Computed values

1. amorphous In-Ga-O with In:Ga = 1:5, mean spectrum of 8 random O atoms, defect-free, melt-quenched sample 5, broadened by 1 eV, energy scale aligned to the experimental peak of ZnO: LAK with a full core hole on r2SCAN geometries (remark: such values missed their lab check; a learned potential made the glass) oxygen K-edge XAS onset (0.25 Mb cross-section threshold) 532.64 eV, centre of gravity of the oxygen K-edge X-ray absorption spectrum over 528–548 eV 538.80 eV, photon energy of the 1st of 2 absorption maxima at the oxygen K edge 534.4 eV, energy position of oxygen K-edge XANES peak 2 of 2 537.8 eV
2. amorphous In-Ga-Zn oxide (In:Ga:Zn = 5:1:6), O atom (of those within 4 Å) whose 1s level changes most at an O vacancy (charge 0): r2SCAN with half a core hole (remark: such values missed their lab check; a learned potential made the glass; some sites may ionize in a larger cell; some sites include a lasting rearrangement of the glass) mean O K-edge leading-edge position at 0.25 Mb for the 5 sites with 1 In and 3 Zn in the first coordination shell (1 eV broadening, calibrated to the experimental ZnO peak position) 531.43 eV, normalized first moment of the O K-edge absorption spectrum over 528–548 eV (1 eV broadening, calibrated to the measured ZnO peak, 26-site average) 538.47 eV, spectral centre of mass of the O K-edge absorption (528 to 548 eV, 1 eV smearing, calibrated using the measured peak of ZnO, minimum among 26 sites) 537.80 eV, centroid energy Ec of the O K-edge X-ray absorption spectrum (integration window 528–548 eV, 1 eV broadening, measured ZnO peak as energy calibrant, largest value for 26 sites) 538.96 eV, 1-sigma spread of the intensity-weighted mean energy of the O K-edge absorption over 26 sites 0.29 eV, spectral centroid Ec of the O K-edge absorption over 528–548 eV at 1 eV broadening, calibrated using the measured ZnO peak and averaged over the 3 sites with 1 Ga + 3 Zn coordination 538.79 eV
3. a-InGaZnO4 (low density, 5.53 g/cc), O atom (neighbours Zn at 1.88 Å (which has 3 O), Zn at 1.93 Å (4 O), In at 2.01 Å (4 O); 3.39 Å from the defect) at an O vacancy (charge +2; the missing O was bonded to 2 In and 1 Zn; nearest metals Zn at 2.8 Å, In at 2.9 Å, Zn at 3.2 Å, In at 3.3 Å and Ga at 3.6 Å), 1 eV broadening applied, energy calibrant: measured ZnO peak: r2SCAN with half a core hole (remark: such values missed their lab check; a learned potential made the glass) oxygen K-edge XAS onset (0.25 Mb cross-section threshold) 531.15 eV, centre of gravity of the oxygen K-edge X-ray absorption spectrum over 528–548 eV 538.76 eV, photon energy of the 1st of 4 absorption maxima at the oxygen K edge 534.1 eV, energy position of oxygen K-edge XANES peak 2 of 4 536.1 eV, energy of the 3rd of 4 absorption maxima at the oxygen K edge 540.9 eV, position of the 4th of 4 absorption peaks at the O K edge 547.4 eV
4. amorphous Ga-Zn-O with Ga:Zn = 5:1, O atom (neighbours Ga at 1.84 Å (which has 4 O), Ga at 1.89 Å (4 O), Ga at 1.92 Å (4 O); 2.33 Å from the defect) at an O vacancy (charge +2; the missing O was bonded to 3 Ga; nearest metals Ga at 1.9 Å, Ga at 2.2 Å, Ga at 2.3 Å, Ga at 3.0 Å and Ga at 3.5 Å), 1 eV broadening applied, energy calibrant: measured ZnO peak: r2SCAN with a full core hole (remark: such values missed their lab check; a learned potential made the glass) oxygen K-edge XAS onset (0.25 Mb cross-section threshold) 533.06 eV, centre of gravity of the oxygen K-edge X-ray absorption spectrum over 528–548 eV 538.84 eV, photon energy of the 1st of 2 absorption maxima at the oxygen K edge 534.5 eV, energy position of oxygen K-edge XANES peak 2 of 2 537.5 eV
5. amorphous multicomponent oxide with In, Ga and Zn cations in a mole ratio of 1:4:1, O atom (neighbours Ga at 1.82 Å (which has 4 O), Ga at 1.87 Å (4 O), Ga at 2.19 Å (5 O); 2.62 Å from the defect) at an O vacancy (charge +2; the missing O was bonded to 2 Ga and 1 Zn; nearest metals Ga at 1.6 Å, Ga at 2.4 Å, Zn at 2.7 Å, Ga at 3.0 Å and Ga at 3.5 Å), 1 eV broadening applied, energy calibrant: measured ZnO peak: r2SCAN with half a core hole (remark: such values missed their lab check; a learned potential made the glass; includes a lasting rearrangement of the glass) oxygen K-edge XAS onset (0.25 Mb cross-section threshold) 532.53 eV, centre of gravity of the oxygen K-edge X-ray absorption spectrum over 528–548 eV 538.98 eV, photon energy of the 1st of 3 absorption maxima at the oxygen K edge 533.9 eV, energy position of oxygen K-edge XANES peak 2 of 3 536.2 eV, energy of the 3rd of 3 absorption maxima at the oxygen K edge 539.6 eV
6. amorphous In-Zn-O with In:Zn = 5:1, O atom (of a hydroxyl; neighbours Zn at 2.01 Å (which has 4 O), In at 2.17 Å (5 O); H at 0.968 Å; 0.97 Å from the defect) at interstitial H (charge +1; as a hydroxyl; nearest metals Zn at 2.4 Å, In at 2.7 Å, In at 2.8 Å, In at 3.0 Å and In at 3.5 Å), 1 eV broadening applied, energy calibrant: measured ZnO peak: LAK with a full core hole on r2SCAN geometries (remark: such values missed their lab check; a learned potential made the glass) oxygen K-edge XAS onset (0.25 Mb cross-section threshold) 532.97 eV, centre of gravity of the oxygen K-edge X-ray absorption spectrum over 528–548 eV 539.26 eV, photon energy of the 1st of 2 absorption maxima at the oxygen K edge 536.1 eV, energy position of oxygen K-edge XANES peak 2 of 2 542.5 eV
7. amorphous Ga-Zn-O with Ga:Zn = 1:1, O atom (neighbours Zn at 1.89 Å (which has 4 O), Zn at 1.91 Å (4 O), Zn at 2.01 Å (4 O), Zn at 2.03 Å (4 O)), defect-free, melt-quenched sample 3, broadened by 1 eV, energy scale aligned to the experimental peak of ZnO: LAK with a full core hole on r2SCAN geometries (remark: such values missed their lab check; a learned potential made the glass) oxygen K-edge XAS onset (0.25 Mb cross-section threshold) 531.92 eV, centre of gravity of the oxygen K-edge X-ray absorption spectrum over 528–548 eV 538.61 eV, photon energy of the 1st of 2 absorption maxima at the oxygen K edge 534.0 eV, energy position of oxygen K-edge XANES peak 2 of 2 536.7 eV
8. amorphous In-Zn-O with In:Zn = 1:2, O atom (neighbours Zn at 1.92 Å (which has 4 O), Zn at 1.96 Å (4 O), In at 2.05 Å (5 O), In at 2.40 Å (6 O)), defect-free, melt-quenched sample 7, broadened by 1 eV, energy scale aligned to the experimental peak of ZnO: r2SCAN with a full core hole (remark: such values missed their lab check; a learned potential made the glass) oxygen K-edge XAS onset (0.25 Mb cross-section threshold) 531.62 eV, centre of gravity of the oxygen K-edge X-ray absorption spectrum over 528–548 eV 538.96 eV, photon energy of the 1st of 3 absorption maxima at the oxygen K edge 534.3 eV, energy position of oxygen K-edge XANES peak 2 of 3 537.3 eV, energy of the 3rd of 3 absorption maxima at the oxygen K edge 546.2 eV
9. amorphous In-Zn-O with In:Zn = 2:1, O atom (neighbours Zn at 2.00 Å (which has 4 O), Zn at 2.02 Å (5 O), In at 2.11 Å (6 O), In at 2.19 Å (6 O)), defect-free, melt-quenched sample 1, broadened by 1 eV, energy scale aligned to the experimental peak of ZnO: r2SCAN with half a core hole (remark: such values missed their lab check; a learned potential made the glass) oxygen K-edge XAS onset (0.25 Mb cross-section threshold) 531.45 eV, centre of gravity of the oxygen K-edge X-ray absorption spectrum over 528–548 eV 538.71 eV, photon energy of the 1st of 3 absorption maxima at the oxygen K edge 532.8 eV, energy position of oxygen K-edge XANES peak 2 of 3 536.9 eV, energy of the 3rd of 3 absorption maxima at the oxygen K edge 540.8 eV
10. amorphous multicomponent oxide with In, Ga and Zn cations in a mole ratio of 1:1:4, O atom (of those within 4 Å) whose 1s level changes most at an O vacancy (charge 0): r2SCAN with a full core hole (remark: such values missed their lab check; a learned potential made the glass; some sites may ionize in a larger cell; some sites include a lasting rearrangement of the glass) onset energy E_onset of the O K absorption edge at 0.25 Mb (average of 25 site values, 1 eV broadening, calibrated against the measured ZnO peak) 531.87 eV, O K-edge XANES onset energy (minimum across 25 sites, 0.25 Mb cross-section criterion, 1 eV broadening, energy scale aligned with the measured ZnO peak) 531.25 eV, highest O K-edge XAS onset energy among 25 sites (at a cross section of 0.25 Mb, broadened by 1 eV, aligned to the experimental ZnO peak) 532.68 eV, 1σ width of the distribution of O K-edge absorption onset energies over 25 sites 0.38 eV, mean O K-edge leading-edge position at 0.25 Mb for the 5 sites with 1 Ga and 3 Zn in the first coordination shell (1 eV broadening, calibrated to the experimental ZnO peak position) 532.25 eV, mean O K-edge leading-edge position at 0.25 Mb for the 3 sites with 2 In and 2 Zn in the first coordination shell (1 eV broadening, calibrated to the experimental ZnO peak position) 531.58 eV
11. amorphous multicomponent oxide with In, Ga and Zn cations in a mole ratio of 3:2:1, O atom (of a hydroxyl; neighbours Ga at 1.87 Å (which has 4 O), In at 2.07 Å (6 O); H at 1.019 Å; 1.02 Å from the defect) at interstitial H (charge +1; as a hydroxyl; nearest metals Ga at 2.4 Å, In at 2.6 Å, In at 2.9 Å, In at 2.9 Å and In at 3.1 Å), 1 eV broadening applied, energy calibrant: measured ZnO peak: r2SCAN with half a core hole (remark: such values missed their lab check; a learned potential made the glass; includes a lasting rearrangement of the glass) oxygen K-edge XAS onset (0.25 Mb cross-section threshold) 533.36 eV, centre of gravity of the oxygen K-edge X-ray absorption spectrum over 528–548 eV 540.40 eV, photon energy of the 1st of 3 absorption maxima at the oxygen K edge 536.0 eV, energy position of oxygen K-edge XANES peak 2 of 3 538.5 eV, energy of the 3rd of 3 absorption maxima at the oxygen K edge 541.5 eV
12. amorphous In-Ga-O with In:Ga = 2:1, O atom (of a hydroxyl; neighbours Ga at 1.92 Å (which has 4 O), Ga at 2.17 Å (5 O), In at 2.37 Å (6 O); H at 0.994 Å; 0.99 Å from the defect) at interstitial H (charge +1; as a hydroxyl; nearest metals Ga at 2.2 Å, Ga at 2.5 Å, In at 2.7 Å, In at 2.8 Å and Ga at 2.8 Å), 1 eV broadening applied, energy calibrant: measured ZnO peak: LAK with a full core hole on r2SCAN geometries (remark: such values missed their lab check; a learned potential made the glass) oxygen K-edge XAS onset (0.25 Mb cross-section threshold) 534.03 eV, centre of gravity of the oxygen K-edge X-ray absorption spectrum over 528–548 eV 539.53 eV, photon energy of the 1st of 2 absorption maxima at the oxygen K edge 537.2 eV, energy position of oxygen K-edge XANES peak 2 of 2 539.4 eV
13. amorphous In-Ga oxide (In:Ga = 1:2), O atom (neighbours Ga at 1.87 Å (which has 4 O), In at 2.08 Å (5 O), In at 2.11 Å (5 O)), defect-free, quenched sample 8, 1 eV broadening, energy scale calibrated to ZnO's measured peak: r2SCAN with a full core hole (remark: such values missed their lab check; a learned potential made the glass) oxygen K-edge XAS onset (0.25 Mb cross-section threshold) 532.02 eV, centre of gravity of the oxygen K-edge X-ray absorption spectrum over 528–548 eV 538.40 eV, photon energy of the 1st of 4 absorption maxima at the oxygen K edge 533.3 eV, energy position of oxygen K-edge XANES peak 2 of 4 534.5 eV, energy of the 3rd of 4 absorption maxima at the oxygen K edge 537.8 eV, position of the 4th of 4 absorption peaks at the O K edge 544.0 eV
14. amorphous In-Ga-O with In:Ga = 3:1, O atom (neighbours In at 2.13 Å (which has 6 O), In at 2.14 Å (6 O), In at 2.14 Å (6 O), In at 2.30 Å (6 O)), defect-free, melt-quenched sample 5, broadened by 1 eV, energy scale aligned to the experimental peak of ZnO: r2SCAN with half a core hole (remark: such values missed their lab check; a learned potential made the glass) oxygen K-edge XAS onset (0.25 Mb cross-section threshold) 531.52 eV, centre of gravity of the oxygen K-edge X-ray absorption spectrum over 528–548 eV 538.42 eV, photon energy of the 1st of 3 absorption maxima at the oxygen K edge 533.3 eV, energy position of oxygen K-edge XANES peak 2 of 3 538.4 eV, energy of the 3rd of 3 absorption maxima at the oxygen K edge 540.0 eV
15. amorphous In-Zn-O with In:Zn = 1:5, O atom (neighbours Zn at 1.94 Å (which has 4 O), Zn at 1.96 Å (4 O), Zn at 1.96 Å (4 O), Zn at 2.03 Å (5 O)), defect-free, melt-quenched sample 5, broadened by 1 eV, energy scale aligned to the experimental peak of ZnO: LAK with a full core hole on r2SCAN geometries (remark: such values missed their lab check; a learned potential made the glass) oxygen K-edge XAS onset (0.25 Mb cross-section threshold) 532.14 eV, centre of gravity of the oxygen K-edge X-ray absorption spectrum over 528–548 eV 538.66 eV, photon energy of the 1st of 3 absorption maxima at the oxygen K edge 534.5 eV, energy position of oxygen K-edge XANES peak 2 of 3 537.3 eV, energy of the 3rd of 3 absorption maxima at the oxygen K edge 543.1 eV
16. amorphous multicomponent oxide with In, Ga and Zn cations in a mole ratio of 1:3:2, O atom (neighbours Ga at 1.85 Å (which has 4 O), Zn at 1.88 Å (4 O), Ga at 1.92 Å (4 O)), defect-free, melt-quenched sample 8, broadened by 1 eV, energy scale aligned to the experimental peak of ZnO: LAK with a full core hole on r2SCAN geometries (remark: such values missed their lab check; a learned potential made the glass) oxygen K-edge XAS onset (0.25 Mb cross-section threshold) 532.83 eV, centre of gravity of the oxygen K-edge X-ray absorption spectrum over 528–548 eV 538.63 eV, photon energy of the 1st of 3 absorption maxima at the oxygen K edge 534.9 eV, energy position of oxygen K-edge XANES peak 2 of 3 537.9 eV, energy of the 3rd of 3 absorption maxima at the oxygen K edge 545.1 eV